Calculated properties

compound; symmetry; theory; energy of formation [eV/atom]; observed
Sr2YBiO6; Pn-3, cubic; r²SCANh; -2.6; -
TlAg23S8F8; P1, triclinic; r2SCAN; -0.6; -
Pd3Au2Bi; P4/mmm; r2SCAN; -0.1; -
SnGe2Si; I-42d, tetragonal; PBEsol; 0.0; -
Li2AuGe; F-43m; r²SCAN+rVV10; -0.5; -
Ca3InN3; P6_3/m, hexagonal; r2SCAN; -0.7; -
chalcopyrite zinc germanium arsenide; -; r²SCAN+rVV10; -0.2; formation enthalpy -73.2 kJ/mol, or -0.19 eV/atom
Sc5Se2; C2/c; r²SCAN+rVV10; -1.0; -
Hf5TiN6; P-3m1; r2SCAN; -1.8; -
TaRu3; P-6m2, hexagonal; revTPSS; 0.0; -
HgCdTe2; C2/m, monoclinic; r2SCAN; -0.2; -
Ag16ZrSi7S24; P1, triclinic; r²SCANh; -0.5; -
LaMnGe2; P2_1/m, monoclinic; r2SCAN; -0.6; -
Ca19Ag8N7; Fm-3m, cubic; r2SCAN; -0.6; -
Cu3AuIn; Pnma, orthorhombic; r2SCAN; 0.0; -
BaAs2P; C2/m, monoclinic; r2SCAN; -0.8; -
TiNb2Te6; C2/m, monoclinic; vdW-DF3-opt2; -0.5; -
Pt5CdP; P4/mmm; r2SCAN; -0.4; -
langasite-type CNGS; -; r2SCAN; -2.9; -
Li5SbO5; C2/c, monoclinic; r2SCAN; -2.0; -
YCCl; C2/m; r²SCAN+rVV10; -1.5; -
BaAg2Te2; Pnma, orthorhombic; r2SCAN; -0.9; -
beta-lithium beryllium silicate; -; r²SCAN+rVV10; -2.9; -
ScZr3CON2; P4/mmm, tetragonal; r2SCAN; -1.9; -
Ti5TaC5O; C2/m, monoclinic; r2SCAN; -1.3; -
Zn2BeO3; Imm2, orthorhombic; r²SCAN+rVV10; -2.1; -
CaLaScSi2; P4/mbm, tetragonal; r2SCAN; -0.7; -
HfTiW4; F-43m, cubic; r2SCAN; -0.1; -
Ba2MgSn6; P-3m1, trigonal; r2SCAN; -0.5; -
ThAg2Cd; Fm-3m, cubic; r2SCAN; -0.2; -
Y3Cu7Si4; C2/m; r2SCAN; -0.5; -
NaBiO2; C2/c; HSE06; -1.3; -